Computed values

1. C on O's site with added H near the interface of amorphous Al2O3 on β-Ga2O3(-201), 0.8 Å inside β-phase Ga₂O₃ from interface #1: DFT (r2SCAN) (remark: one site in one model; the defect moves or rebonds away from this site; the passivant doesn't stay bonded at the defect; an unsure charge correction; not checked against measurements) binding energy (positive if bound) relative to a free H atom (Fermi level at the VBM of β-Ga2O3) 4.08 eV
2. bare (100)-oriented TiN surface, one impact of a neutral 50 eV Ar atom, incident at 55° from the normal, on a line that passes 1.00 Å from N at the top and 0.68 Å from Ti 0.2 Å below the top, slab at 0 K, depths below the host's highest atom, negative above it: r²SCAN molecular dynamics (remark: one trajectory, not a mean) gain in potential energy (at 135 fs) 9.42 eV, gain in potential energy (at 344.4 fs) 6.10 eV
3. elementary step MoO₂I₂* → MoOI₂* + O* on H-covered Mo(321) with 10.8 preadsorbed H atoms per nm², simulation cell of 1.11 nm² in the surface plane: r²SCAN+rVV10//rev-vdW-DF2 (remark: the same calculation in rev-vdW-DF2 missed its lab check on clean surfaces' barriers; the layer rearranges into a higher form than its reference, and a lower one may exist) energy of the transition state relative to the gas-phase reactant -5.20 eV, energy of the transition state less that on the clean surface, both relative to the gas 2.43 eV
4. V_O+H near the interface of the HfO₂/SiO₂/Si(001) stack (model 2), interface 1 (SiO₂ on the upper Si(001) face), 0.0 Å into the Si: DFT (r2SCAN) (remark: one site in one model; not checked against measurements) binding energy (positive if bound) relative to a free H atom (charge 0 before and after) 1.54 eV, binding energy (positive if bound) relative to a free H atom (Fermi level at the VBM of Si) 2.18 eV, binding energy (positive if bound) relative to a free H atom (Fermi level at mid-gap of Si) 1.80 eV, binding energy (positive if bound) relative to a free H atom (Fermi level at the CBM of Si) 1.74 eV
5. CH₃CH₂CH₂CH₃/RuAl(110) with mixed Al/Ru termination: r²SCAN+rVV10//rev-vdW-DF2 (remark: the same calculation in rev-vdW-DF2 missed its lab check; the slab's lower magnetic state isn't used) adsorption energy (negative if bound) -0.74 eV, formation energy (against CH4(g) and H2(g)) 1.48 eV
6. cubic platinum (Pt) (Fm-3m), S interstitial, most stable configuration, S chemical potential from H₂S (reactant) and H₂ (product): RPBE on rescaled r²SCAN geometries (remark: not checked against measurements; run without spin, though r2SCAN would give the crystal moments; the small cell strains the interstitial, raising its energy) solution energy (without zero-point energy) 2.73 eV, solution energy (with zero-point energy from r2SCAN) 2.68 eV
7. a-In–Ga–Zn–O with cation ratio In:Ga:Zn = 1:3:6, O atom (bonded to 2 Ga and 1 Zn; to 2 Ga and 2 Zn without the defect; 2.70 Å from the defect) at interstitial H (charge -1; as a hydroxyl; nearest metals Zn at 2.4 Å, Ga at 2.4 Å, Ga at 2.6 Å, Ga at 2.8 Å and Zn at 3.1 Å): LAK on r²SCAN geometries (remark: such values missed their lab check; a learned potential made the glass; metals trap two of the electrons, and in HSE06 such forms are almost never as stable as charge +1) quadrupole coupling C_Q of ¹⁷O 3.86 MHz
8. o-hafnium oxide (Pca2₁), complex of O-site C and Hf-site Sr, charge-state-specific ground-state geometry: DFT (r2SCAN) (remark: not checked against measurements) relaxation volume (charge -1, Fermi level at the valence band top) 16.8 Å³, relaxation volume (charge -1, Fermi level at the conduction band bottom) 15.1 Å³
9. ZnF2(110), ligand transfer F* + SnCl4 → Cl* + SnFCl3, which hands Cl to a top Zn atom (originally bonded to 5 F), 1.65 nm² cell: r²SCAN+rVV10 Bader charge of the reacting Zn atom at the transition state 1.46 e, Bader charge of the reacting F atom at the transition state -0.77 e, Bader charge of the reacting Sn atom at the transition state 2.32 e, Bader charge of the reacting Cl atom at the transition state -0.61 e
10. initially clean Cu(100) after adsorption of 11.8 F atoms per nm², reaction HF(g) → F(surface) + 1/2 H2(g), lateral cell area of 1.01 nm²: RPBE//r²SCAN+rVV10 (remark: r2SCAN+rVV10 missed its lab check; a rebuilt layer, which a real surface needn't reach) mean reaction energy (from zero up to this coverage) 0.31 eV
11. baddeleyite (zirconia), Zr-site W, charge -1, spin 3/2, about C1 symmetry, nucleus: Zr with 7 O at 2.05 to 2.27 Å, 3.18 Å from the atom with the most spin: PBEsol on HSE06 geometries (remark: not checked against measurements) quadrupole coupling eQVzz/h of ⁹¹Zr -19.6 MHz
12. wurtzite gallium nitride (P6₃mc), complex of Ga-site Ca and a Ga-site vacancy, M_tot = 1 μ_B at q = -1, M_tot = 2 μ_B at q = -2, metastable state at q = -2: hybrid DFT (HSE06) (remark: one charge is never the lowest (negative U); the pair isn't bound at some charges; such values missed their lab check) relaxation energy (charge -1, from the geometry of charge -2) 0.98 eV, Huang Rhys factor (charge -1, from the geometry of charge -2) 34, effective phonon energy (charge -1, along the -1/-2 configuration coordinate) 26 meV, effective phonon energy (charge -2, along the -1/-2 configuration coordinate) 28 meV, emission width at 0 K (hole capture at charge -2) 0.43 eV
13. near-interface H interstitial in Al₂O₃/Si(001), 0.2 Å into the amorphous Al2O3 from interface 1, the upper (001) face of Si against Al2O3, bonded to 1 O at charge +1, bonded to 1 Si at charge -1: hybrid DFT (HSE06) (remark: one site in one model; its depth differs with its charge) net spin moment (charge state +1) 0.00 μB, length of the H atom's shortest bond, to O (charge state +1) 0.959 Å, intrinsic atomic orbital (IAO) charge of the H atom (charge state +1) 0.41 e
14. N replacing O near the interface of an amorphous Al₂O₃ layer on amorphous InGaZnO₄, site in the amorphous InGaZnO₄ film, 6.6 Å off interface 2, bonds to 2 gallium, 1 indium and 1 zinc: HISS (remark: one site in one model; a metastable level in HSE06; includes a wider rearrangement of the stack; the same calculation in HSE06 missed its lab check) transition level above valence band of amorphous InGaZnO4 (0/-1) 1.31 eV
15. anatase TiO₂ supercell of 16 formula units with 1 Ti replaced by Zn and 2 H added interstitially, most stable configuration found, fully relaxed cell, P1 symmetry, ideal anatase axes with a ≤ b: PBEsol on r²SCAN+rVV10 geometries (remark: this method missed its lab check) optical permittivity along a 6.59, optical permittivity along b 6.62, optical permittivity along c 5.93
16. zircon (ZrSiO₄), complex of Si-site P and a Zr-site vacancy, charge -1, atom: Zr with 7 O at 2.08 to 2.22 Å, 3.5 Å from the defect: DFT (r2SCAN) Bader charge of Zr (ground state) 2.75 e, change in the Bader charge of Zr (from the perfect crystal) 0.00 e
17. C₃≡Si• centre near the nitrided SiO₂/4H-SiC interfaces on the polar faces, 0.7 Å into the 4H-SiC from interface 1, the Si face, (0001), of 4H-SiC against nitrided SiO2, total charge 0, reaction: Si• + HCl → Si-Cl + H: DFT (r2SCAN) (remark: one path at one site in one model; only H's modes are counted, with one too many at the saddle; not checked against measurements) zero-point correction to the forward barrier (with hydrogen) -0.083 eV, zero-point correction to the forward barrier (with deuterium) -0.059 eV, zero-point correction to the reverse barrier (with hydrogen) 0.069 eV, zero-point correction to the reverse barrier (with deuterium) 0.049 eV, zero-point correction to the reaction energy (with hydrogen) -0.152 eV, zero-point correction to the reaction energy (with deuterium) -0.108 eV
18. a Ga vacancy near the interface of pseudomorphic Al0.5Ga0.5N on GaN(0001), 4.2 Å into the GaN from interface 2, the N face, (000-1), of GaN against Al0.5Ga0.5N, at a site bonded to 4 N: HISS (remark: one site in one model; shallow levels aren't counted; the defect moves or rebonds away from this site; a broken-symmetry spin state) stable charge with the Fermi level at the VBM of GaN 4 e, stable charge with the Fermi level at the CBM of GaN -3 e
19. amorphous ternary oxide containing indium and gallium in a mole ratio of 2 to 1, In atom (bonded to 6 O; 3.34 Å from the defect) at an O vacancy (charge 0; the missing O was bonded to 3 In; nearest metals In at 1.6 Å, In at 1.9 Å, In at 2.3 Å, In at 3.3 Å and In at 3.5 Å): LAK on r²SCAN geometries (remark: such values missed their lab check, which had only other elements; a learned potential made the glass) quadrupole coupling C_Q of ¹¹⁵In 218 MHz
20. germanium (space group Fd-3m) substitutionally doped with oxygen to 6.8×10²⁰ atoms/cm³ (1.56 atomic percent), periodic array of neutral dopants, at the undoped r2SCAN lattice, site symmetry mm2: DFT (r2SCAN) (remark: another form is close in energy, and other methods may prefer it) mean linear lattice strain if the cell were freed -0.265 %, linear lattice strain per dopant density -3.88 Å³
21. diamond-cubic Ge (Fd-3m), Ga on Ge's site next to interstitial H, in its lowest form at each charge: hybrid DFT (HSE06) change in formation energy at a hydrostatic volume change of -1.5% (charge 0) 79 meV, change in formation energy at a hydrostatic volume change of +1.5% (charge 0) -77 meV, change in formation energy at +2% biaxial strain in the (001) plane in the most favourable orientation (charge 0) -139 meV, change in formation energy at -1% strain under uniaxial stress along [110] in the most favourable orientation (charge 0) 23 meV, change in formation energy at +1% strain under uniaxial stress along [110] in the most favourable orientation (charge 0) -45 meV
22. clean anatase TiO₂(101) surface, Si atom (in Cl3Si; bonded to 3 Cl, and to O of the surface) of reacted SiCl4 (split into Cl3Si (on O and Ti) and Cl (on Ti)), 0.86 nm⁻² coverage: PBEsol ΔSCF on r²SCAN+rVV10 geometries (remark: its lab check passed, but had no case like this; other products may be lower) core-level Si 2p3/2 binding energy (from the vacuum level of the adsorbate-free surface, calibrated to one measured line) 108.57 eV
23. Ta2C (P-3m1), interstitial Re: DFT (r2SCAN) (remark: not checked against measurements) solution energy (against bulk Re) 7.49 eV
24. In-doped layered hexagonal GaN (8.33% of cation sites, layers held flat), Ga₄₄In₄N₄₈ SQS supercell, one configuration, coherent with wurtzite (0001) at -3% biaxial strain: DFT (PBEsol) (remark: not checked against measurements) energy relative to the wurtzite film 646.9 meV per formula unit